Simulation summary

ordered Zr<sub>0.5</sub>Ti<sub>0.5</sub>O<sub>2</sub> (Pmc2<sub>1</sub>), v<sub>O</sub>[0] (next to 1 Ti and 2 Zr), supercell of 24 atoms by PBEsol -> mean outward displacement of first-shell atoms from the defect site -0.037 angstrom, largest displacement magnitude among host-lattice atoms 0.500 angstrom
Cs<sub>3</sub>TeF (Pm-3m), v<sub>Te</sub>[0], supercell of 35 atoms by PBE -> mean outward displacement of first-shell atoms from the defect site 0.083 angstrom, largest displacement magnitude among host-lattice atoms 0.100 angstrom
Sc<sub>5</sub>InN<sub>6</sub> (P-3m1), v<sub>Sc</sub>[0] (site 1 of 3), supercell of 36 atoms by r²SCAN -> mean outward displacement of first-shell atoms from the defect site 0.157 angstrom, largest displacement magnitude among host-lattice atoms 0.160 angstrom
ordered AlAs<sub>0.25</sub>P<sub>0.75</sub> (P-43m), As<sub>Al</sub>[0], supercell of 32 atoms by PBE -> mean outward displacement of first-shell atoms from the defect site 0.137 angstrom, largest displacement magnitude among host-lattice atoms 0.159 angstrom
Hf<sub>3</sub>SSe<sub>5</sub> (Cm), v<sub>Se</sub>[0] (site 1 of 5), supercell of 27 atoms by PBE+D3(BJ) -> mean outward displacement of first-shell atoms from the defect site 0.280 angstrom, largest displacement magnitude among host-lattice atoms 0.282 angstrom
TiSiC2 (R3m), neutral Si-on-Ti antisite, under -1% of biaxial strain in the (0001) plane (on the ordered crystal's own axes), 64-atom cell by PBEsol -> mean outward displacement of first-shell atoms from the defect site -0.103 angstrom, largest displacement magnitude among host-lattice atoms 0.138 angstrom
Mg5S4Te (R-3m), neutral Mg vacancy (site 2 of 3), 30-atom cell by PBEsol -> mean outward displacement of first-shell atoms from the defect site 0.084 angstrom, largest displacement magnitude among host-lattice atoms 0.399 angstrom
ordered Sn<sub>0.25</sub>Si<sub>0.25</sub>Ge<sub>0.5</sub> (Pmm2), v<sub>Ge</sub>[0] (next to 2 Ge and 2 Sn), supercell of 32 atoms by PBE -> mean outward displacement of first-shell atoms from the defect site -0.421 angstrom, largest displacement magnitude among host-lattice atoms 0.529 angstrom
fluorite-type AuAl<sub>2</sub>, v<sub>Au</sub>[0], supercell of 24 atoms by r²SCAN -> mean outward displacement of first-shell atoms from the defect site -0.092 angstrom, largest displacement magnitude among host-lattice atoms 0.092 angstrom
ThAl4C4 (I4/m), neutral Th-on-Al antisite, 27-atom cell by r²SCAN -> mean outward displacement of first-shell atoms from the defect site 0.207 angstrom, largest displacement magnitude among host-lattice atoms 0.319 angstrom
MoN (P63/mmc), neutral Mo vacancy (site 1 of 2), 32-atom cell by r²SCAN -> mean outward displacement of first-shell atoms from the defect site 0.045 angstrom, largest displacement magnitude among host-lattice atoms 0.192 angstrom
ZrNbCN (P4/mmm), N<sub>C</sub>[0], supercell of 32 atoms by PBE -> mean outward displacement of first-shell atoms from the defect site 0.032 angstrom, largest displacement magnitude among host-lattice atoms 0.107 angstrom
ordered In<sub>0.5</sub>Ga<sub>0.5</sub>AlO<sub>3</sub> (R3), v<sub>Ga</sub>[0], supercell of 40 atoms by PBEsol -> mean outward displacement of first-shell atoms from the defect site 0.157 angstrom, largest displacement magnitude among host-lattice atoms 0.186 angstrom
ordered Bi<sub>2</sub>S<sub>1.5</sub>Te<sub>1.5</sub> (Cm), Bi<sub>S</sub>[0] (site 3 of 3), supercell of 30 atoms by PBE+D3(BJ) -> mean outward displacement of first-shell atoms from the defect site 0.093 angstrom, largest displacement magnitude among host-lattice atoms 0.157 angstrom
ordered Zr<sub>0.5</sub>Ti<sub>0.5</sub>Si (Pmc2<sub>1</sub>), v<sub>Ti</sub>[0], supercell of 32 atoms by PBEsol -> mean outward displacement of first-shell atoms from the defect site -0.033 angstrom, largest displacement magnitude among host-lattice atoms 0.071 angstrom
SnSiO4 (C2221), neutral Si vacancy, 24-atom cell by r²SCAN -> mean outward displacement of first-shell atoms from the defect site -0.293 angstrom, largest displacement magnitude among host-lattice atoms 0.953 angstrom
ordered Sn<sub>0.5</sub>Ge<sub>0.5</sub>S<sub>1.5</sub>Se<sub>0.5</sub> (P3m1), v<sub>S</sub>[0] (site 1 of 3), supercell of 24 atoms by PBE+D3(BJ) -> mean outward displacement of first-shell atoms from the defect site 0.109 angstrom, largest displacement magnitude among host-lattice atoms 0.452 angstrom
Ga3AlAs2Bi2 (P3m1), neutral Ga-on-Al antisite, 32-atom cell by PBE -> mean outward displacement of first-shell atoms from the defect site 0.017 angstrom, largest displacement magnitude among host-lattice atoms 0.020 angstrom
ordered PtGe<sub>0.5</sub>Si<sub>0.5</sub> (Pmma), v<sub>Ge</sub>[0], supercell of 32 atoms by PBEsol -> mean outward displacement of first-shell atoms from the defect site -0.025 angstrom, largest displacement magnitude among host-lattice atoms 0.155 angstrom
Al3Sn (I4/mmm), neutral Al vacancy (site 2 of 2), 32-atom cell by r²SCAN -> mean outward displacement of first-shell atoms from the defect site -0.043 angstrom, largest displacement magnitude among host-lattice atoms 0.203 angstrom
CrTaO<sub>4</sub> (Cmmm), v<sub>Ta</sub>[0], supercell of 24 atoms by PBEsol -> mean outward displacement of first-shell atoms from the defect site 0.206 angstrom, largest displacement magnitude among host-lattice atoms 0.250 angstrom
ordered Sn<sub>0.25</sub>Ge<sub>0.75</sub>Se<sub>0.5</sub>Te<sub>0.5</sub> (Pm), Te<sub>Se</sub>[0] (3-fold site), supercell of 32 atoms by PBE -> mean outward displacement of first-shell atoms from the defect site 0.125 angstrom, largest displacement magnitude among host-lattice atoms 0.130 angstrom
InGaO<sub>3</sub> (R3c), In<sub>Ga</sub>[0], supercell of 40 atoms by PBEsol -> mean outward displacement of first-shell atoms from the defect site 0.116 angstrom, largest displacement magnitude among host-lattice atoms 0.148 angstrom
ReTcO<sub>6</sub> (P4/mmm), v<sub>Tc</sub>[0], supercell of 32 atoms by PBEsol -> mean outward displacement of first-shell atoms from the defect site 0.069 angstrom, largest displacement magnitude among host-lattice atoms 0.124 angstrom